1. Al5InP2As3Sb (P1): PET-MAD-S 1.6 (machine-learned potential) shear modulus (Hill average) 36.41 GPa, Young's modulus (Hill average) 92.21 GPa, highest zone-centre vibration of the computed cell 403.4 cm⁻¹, energy of mixing from Al6P2As3Sb and In6P2As3Sb in the Cm structure -1.810 meV/atom, Poisson's ratio (Hill average) 0.266, Vickers hardness (empirical estimate) 5.497 GPa
2. InSc2N3 (Immm): PET-OMat-S (machine-learned potential) shear modulus (Hill average) 115.1 GPa, Young's modulus (Hill average) 284.4 GPa, Poisson's ratio (Hill average) 0.236, longitudinal speed of sound in a polycrystal 7.656 km/s, transverse speed of sound in a polycrystal 4.502 km/s, elastic Debye temperature 648.4 K
3. Zn2CdMgO4 (P3m1): MACE-MPA-0 (machine-learned potential) shear modulus (Hill average) 32.41 GPa, Young's modulus (Hill average) 88.55 GPa, elastic constant C11 152.6 GPa, elastic constant C12 85.05 GPa, elastic constant C13 84.13 GPa, elastic constant C33 182.0 GPa
4. ScTi2N3 (Immm): PET-OMAD-S (machine-learned potential) shear modulus (Hill average) 172.8 GPa, Young's modulus (Hill average) 412.6 GPa, highest zone-centre vibration of the computed cell 620.1 cm⁻¹, energy of mixing from TiN and ScN in the Fm-3m structure -0.986 meV/atom, Poisson's ratio (Hill average) 0.194, longitudinal speed of sound in a polycrystal 9.389 km/s
5. Sn3S2Se4 (P3m1): PBE+D3(BJ) shear modulus (Hill average) 21.07 GPa, Young's modulus (Hill average) 52.70 GPa, elastic constant C11 110.6 GPa, elastic constant C12 30.22 GPa
6. ZrHf3Si4Se2S2 (I4mm): PBEsol (remark: doubtful) shear modulus (Hill average) 87.78 GPa, Young's modulus (Hill average) 213.6 GPa, Poisson's ratio (Hill average) 0.217, longitudinal speed of sound in a polycrystal 5.576 km/s, transverse speed of sound in a polycrystal 3.354 km/s, elastic Debye temperature 429.1 K
7. AlGaNAs (Pm): PET-OMat-S (machine-learned potential) shear modulus (Hill average) 58.95 GPa, Young's modulus (Hill average) 147.7 GPa, Poisson's ratio (Hill average) 0.253, Vickers hardness (empirical estimate) 8.902 GPa
8. Al2Au2EuK (Cm): MACE-MPA-0 (machine-learned potential) shear modulus (Hill average) 16.18 GPa, Young's modulus (Hill average) 42.18 GPa
9. PtZn2Ni3 (C2/m): PET-OMat-S (machine-learned potential) shear modulus (Hill average) 57.79 GPa, Young's modulus (Hill average) 155.6 GPa, highest zone-centre vibration of the computed cell 246.5 cm⁻¹, energy of mixing from NiZn and NiPt in the P4/mmm structure -26.12 meV/atom, Poisson's ratio (Hill average) 0.346, longitudinal speed of sound in a polycrystal 4.702 km/s
10. chalcopyrite silver gallium telluride: PET-OMAD-S (machine-learned potential) shear modulus (Hill average) 17.34 GPa, Young's modulus (Hill average) 46.21 GPa, elastic constant C11 61.95 GPa, elastic constant C12 39.59 GPa, elastic constant C13 38.43 GPa, elastic constant C33 57.88 GPa
11. Tl2Pt4P3I3 (P3m1): PET-OMAD-S (machine-learned potential) shear modulus (Hill average) 20.40 GPa, Young's modulus (Hill average) 52.98 GPa, elastic constant C11 87.11 GPa, elastic constant C12 37.91 GPa, elastic constant C13 28.45 GPa, elastic constant C33 49.90 GPa
12. Na3KSe2 (P-4m2): PBE shear modulus (Hill average) 9.34 GPa, Young's modulus (Hill average) 24.44 GPa, energy of mixing from K2Se and Na2Se in the Fm-3m structure 35.69 meV/atom
13. Si3Sn2Ge (Cm): GFN1-xTB (tight binding) shear modulus (Hill average) 29.58 GPa, Young's modulus (Hill average) 78.28 GPa, highest zone-centre vibration of the computed cell 476.6 cm⁻¹, energy of mixing from SiGe and SiSn in the Cm structure -93.83 meV/atom, Poisson's ratio (Hill average) 0.323, Vickers hardness (empirical estimate) 4.467 GPa
14. Ga9In3TeSe2S9 (P31m): MACE-MPA-0+D3(BJ) (machine-learned potential) shear modulus (Hill average) 20.84 GPa, Young's modulus (Hill average) 51.75 GPa, highest zone-centre vibration of the computed cell 322.1 cm⁻¹, energy of mixing from InGa3SeS3 and InGa3TeS3 in the P3m1 structure -2.575 meV/atom
15. WCu2S2Se2 (Fmm2): MACE-MPA-0+D3(BJ) (machine-learned potential) shear modulus (Hill average) 22.21 GPa, Young's modulus (Hill average) 52.99 GPa, Poisson's ratio (Hill average) 0.193
16. TiGeO4 (Cmmm): PBEsol shear modulus (Hill average) 122.3 GPa, Young's modulus (Hill average) 311.0 GPa